DFT results

According to PBE0-D3(BJ)//ωB97X-D3(BJ), the gas-phase ion-pair formation e⁻ + ZrMe3 → ZrMe2⁺ + CH3⁻ + e⁻ (remark: not checked against measurements) has a thermochemical threshold energy at 0 K of 9.36 eV.
According to r2SCAN-D4//ωB97X-D3(BJ), the dissociative attachment process e + WCl2Br3 → Cl⁻ + WClBr3 in the gas phase (remark: not checked against measurements) has a thermochemical threshold energy at 0 K of -0.73 eV.